Calculations on GaCuPd (100) (I4mm) (6.2 Å slab) with DFT (r2SCAN) yield an electronic density of states near the Fermi level (within about 0.2 eV) of 0.442 states/eV per atom.

With v2-sregTM, we obtain for a two-dimensional (2D) nanosheet of Zr₂Hf₂S₇Se (Cm) (1 monolayer) an E_vac − E_VBM of 6.39 eV.

Calculations on a neutral Cu vacancy (9-fold site) in Hf3Cu4Si2 (P-62m) (27-atom cell) with hybrid DFT (HSE06) yield an electronic density of states near the Fermi level (within about 0.4 eV) of 0.286 states/eV per atom.

Calculations on Sn₆Rh₄La (001) (I-42m) (14.4 Å slab) with HSEsol yield a calculated band-gap energy of 0.00 eV.

Calculations on Br substituting for S (next to 3 Ba and 3 Y) in BaY2S3 (P-3m1) (16.7% Br) with BEEF-vdW yield an electronic density of states near the Fermi level (within about 0.4 eV) of 0.462 states/eV per atom.

With DFT (PBEsol), we obtain for the neutral point defect Oᵢ in In₅As₂Sb₃ (C2/m) (30-site supercell) an electronic density of states near the Fermi level (within about 0.4 eV) of 0.448 states/eV per atom.

With hybrid DFT (HSE06), we obtain for AgAuC2N2S2 (Cc) a calculated band-gap energy of 3.90 eV.

Calculations on Pb₂Co₂₅ (Immm) (closely spaced impurity pair) with DFT (r2SCAN) yield a minimum Pb–Pb separation of 2.848 Å.

With PET-OMat-S (machine-learned potential), we obtain for SnGe3RuP4 (P1) a shear modulus (VRH average) of 59.04 GPa, a VRH-averaged elastic modulus E of 145.1 GPa, a highest phonon frequency at q = 0 for the cell used in the calculation of 379.8 cm⁻¹, a ΔE_mix vs. P1 Ge₄RuP₄ and P1 Sn₄RuP₄ of 31.99 meV/atom, a Poisson's ratio νH in the Hill approximation of 0.229 and an aggregate compressional wave velocity VP of 5.628 km s⁻¹.

Calculations on MoFe2Pt3 (P4/mmm) with WC (remark: doubtful: it includes the strain energy of another functional's geometry) yield a formation energy per atom of -0.26 eV atom⁻¹.

With SOGGA, we obtain for Zn substituting for Hg in β-HgS (F-43m) (6.25% Zn) a calculated E_LUMO − E_HOMO of 0.000 eV.

With WC, we obtain for the (110) surface of Ga2PBi (I-42d) (10.4 Å film) (remark: doubtful: it includes the strain energy of another functional's geometry) a surface energy of 0.57 J m⁻².

With HSEsol, we obtain for RbCsHOCl (010) (Cm) (10.8 Å slab) a calculated band-gap energy of 3.25 eV.

With MEAM (force field), we obtain for the (001) surface of PtCu8 (I4/mmm) (7.3 Å film) a surface energy of 1.50 J m⁻².

Calculations on the (101) surface of Rh4NiIn5 (P4/mmm) (9.2 Å film) with r2SCAN+rVV10 yield an electronic density of states near the Fermi level (within about 0.2 eV) of 0.598 states/eV per atom.

With DFT (r2SCAN), we obtain for AuCuRb₂Cl₆ (100) (I4/mmm) (7.0 Å slab) an electron affinity of 5.23 eV.

Calculations on PdRb₂H₂ (110) (I4/mmm) (9.0 Å slab) with hybrid DFT (HSE06) yield a calculated smallest direct gap of 2.155 eV.

With DFT (r2SCAN), we obtain for a neutral Mg vacancy in MgZn2Te3 (Cmc21) (24-atom cell) (remark: doubtful: the moment doesn't fit the electron count, so bands are partly filled on this k-mesh) a calculated largest eigenvalue gap in the neighborhood of the Fermi level of 1.805 eV and a calculated E_LUMO − E_HOMO of 0.000 eV.

Calculations on Nb₅S₄ (I4/m) with MS-B86bl yield an electronic density of states near the Fermi level (within about 0.2 eV) of 0.511 states/eV per atom.

Calculations on the neutral point defect v_F in ZnSrSbF (P4/nmm) (32-site supercell) with DFT (PBEsol) (remark: doubtful: the moment doesn't fit the electron count, so bands are partly filled on this k-mesh) yield a calculated E_LUMO − E_HOMO of 0.000 eV.

With DFT (r2SCAN), we obtain for the point defect Sb_As in half-Heusler IrTiAs (sublattice concentration 1/16) a lattice constant a of 5.917 Å, a mean distance between the dopant and its 4 nearest neighbours of 2.626 Å and a volumetric strain based on volume per atom of 0.803 %.

With r2SCAN+SOC, we obtain for Y substituting for Zr (next to 4 Al, 4 Pd and 4 Zr) in Zr3Pd2Al (P4/mmm) (1 in 12) (remark: doubtful: it includes the strain energy of another functional's geometry) a ΔE_sub of 0.23 eV.

With HISS, we obtain for the point defect W_Zr (16-fold site) in CuZr₄N₂ (P2₁/m) (sublattice concentration 1/16) an electronic density of states near the Fermi level (within about 0.4 eV) of 0.270 states/eV per atom.

With DFT (r2SCAN), we obtain for Bi₂PdCs₂ (Cmcm) a mean atomic volume of 41.8 Å3/atom.